cubic LaPt<sub>3</sub> (space group Pm-3m, No. 221)
functional: HISS
density of states within about 0.2 eV of the Fermi energy: 0.450 states/eV per atom

rhombohedral InLu<sub>2</sub>Se (space group R-3m, No. 166)
functional: BLYP
density of states within about 0.2 eV of the Fermi energy: 0.458 states/eV per atom
Fermi-surface average of v<sub>F</sub>: 5.110 10⁵ m/s